{"compound": "NH-decorated O vacancy near the interface of orthorhombic Hf₀.₅Zr₀.₅O₂(100) on an amorphous Al₂O₃ layer", "system": "distance from interface 1 into the amorphous Al₂O₃: 0.0 Å", "method": "DFT-r2SCAN", "remark": "one site in one model; a lower structure may be missing; the passivant doesn't stay bonded at the defect; not checked against measurements", "E_bind (>0 = bound) relative to free NH•, charge +2 before and after [eV]": 1.83, "binding energy (positive if bound) relative to a free NH radical (Fermi level at the VBM of orthorhombic Hf0.5Zr0.5O2) [eV]": 3.34}
{"compound": "an S vacancy with added NH near the interface of amorphous SiO2 on monolayer MoS2", "system": "1.5 Å into the monolayer MoS2 from interface 1", "method": "HSE06+D3(BJ)", "remark": "one site in one model; a broken-symmetry spin state; not checked against measurements", "binding energy (positive if bound) relative to a free NH radical (Fermi level at the CBM of monolayer MoS2) [eV]": 5.85}
{"compound": "V_O–NH complex near the GeO₂/Ge(001) interface", "system": "distance from interface 1 into the amorphous GeO₂: 0.4 Å", "method": "DFT-r2SCAN", "remark": "one site in one model; not checked against measurements", "E_bind (>0 = bound) relative to free NH•, charge 0 before and after [eV]": 4.78, "binding energy relative to the gas-phase NH radical (positive when bound), Fermi energy at the VBM of Ge [eV]": 4.78, "energy released on binding a free NH radical, Fermi level at the middle of the Ge band gap [eV]": 4.78, "ΔEb (positive if bound) vs. free •NH, EF = Ec of Ge [eV]": 4.78}
{"compound": "an O vacancy with added NH near the interface of Al2SiO5 on GaN(0001)", "system": "0.8 Å into the amorphous Al2SiO5 from interface 1, the Ga face, (0001), of GaN against Al2SiO5", "method": "DFT-HSE06", "remark": "one site in one model; not checked against measurements", "E_bind (>0 = bound) relative to free NH•, charge +1 before and after [eV]": 3.78, "E_bind (>0 = bound) relative to free NH•, charge 0 before and after [eV]": 5.79, "binding energy (bound if positive) w.r.t. the free NH radical, n-type limit with EF at the CBM of GaN [eV]": 5.79}